Calculated properties

* AuLi3 (space group Fm-3m, cubic): GGA-PBEsol electronic DOS in a window of about ±0.2 eV centered on the Fermi energy 0.328 states/eV per atom, mean Fermi velocity ⟨v_F⟩ 7.251 10⁵ m/s, G_Hill 10.76 GPa, Young's modulus E in the Hill approximation 29.45 GPa, C11 39.34 GPa, C12 35.96 GPa